{"compound": "zinc-blende GaP", "space_group": "F-43m", "system": "O on P's site next to a vacancy of Ga, charge -1, spin 1/2, about C1 symmetry, nucleus: P with 4 Ga at 2.36 to 2.41 Å, 3.97 Å from the atom with the most spin", "method": "hybrid DFT (HSE06)", "remark": "the isotropic part lacks core polarization", "principal ³¹P hyperfine value (smallest in size) [MHz]": 20.1, "principal ³¹P hyperfine value (middle in size) [MHz]": 21.1, "principal ³¹P hyperfine value (largest in size) [MHz]": 68.3}